Calculations on the reaction Ru(EtCp)(dmpd)* → Ru(dmpd)* + (EtCp)* on Ru(0001) precovered with 1.3 (EtCp) per nm² (1.59 nm² cell, dmpd: 2,4-dimethylpentadienyl) with rev-vdW-DF2 (remark: DFT didn't follow the whole path; the saddle is mainly another motion than the bond's breaking) yield a d_TS(Ru-C), breaking bond of 2.14 Å, a magnitude of the imaginary frequency at the transition state in the rigid-slab approximation of 49 1/cm, a q_Bader(ads) at the TS of -0.31 e and a zero-point energy correction to the forward activation energy of -0.12 eV.